Simulation summary

r²SCAN gives monoclinic Rb(H2SO4)(HSO4) (P21/c, no. 14) an enthalpy of formation of -1.44 eV atom⁻¹. r²SCAN predicts that Li2Ca3BiO6 (C2/m) has an enthalpy of formation of -2.35 eV atom⁻¹. r²SCAN gives rhombohedral Tl2SrNb6Cl18 (R-3, no. 148) an enthalpy of formation of -1.67 eV atom⁻¹. r²SCAN predicts that Zn2GaCr3Se8 (R-3m) has an enthalpy of formation of -0.81 eV atom⁻¹. r2SCAN+U predicts that trigonal Co2PaO6 (P-31m, no. 162) has an enthalpy of formation of -2.11 eV atom⁻¹. r²SCAN gives tetragonal YZrSi (P4/nmm, no. 129) an enthalpy of formation of -0.72 eV atom⁻¹. r²SCAN gives rhombohedral Ho2Fe17C3 (R-3m, no. 166) an enthalpy of formation of -0.07 eV atom⁻¹. r2SCAN+U predicts that TlBe2WF8 (R-3) has an enthalpy of formation of -2.92 eV atom⁻¹. r²SCAN gives Sc2ZrRu3 (P-3m1) an enthalpy of formation of -0.66 eV atom⁻¹. r2SCAN+rVV10 gives monoclinic Ca2CeThP4 (P2/m, no. 10) an enthalpy of formation of -1.57 eV atom⁻¹. r²SCAN gives Cu7Ag (Cmmm) an enthalpy of formation of 0.06 eV atom⁻¹. r2SCAN+rVV10 predicts that monoclinic Sb2OF8 (C2/m, no. 12) has an enthalpy of formation of -2.24 eV atom⁻¹. r²SCAN predicts that orthorhombic La3BC2Br2 (Pnma, no. 62) has an enthalpy of formation of -1.21 eV atom⁻¹. r²SCAN predicts that trigonal NaCaLaF6 (P3, no. 143) has an enthalpy of formation of -4.07 eV atom⁻¹. r²SCAN predicts that orthorhombic TiTaP (Pnma, no. 62) has an enthalpy of formation of -1.00 eV atom⁻¹. r²SCAN predicts that tetragonal CoRh4Ga5 (P4/mmm, no. 123) has an enthalpy of formation of -0.62 eV atom⁻¹.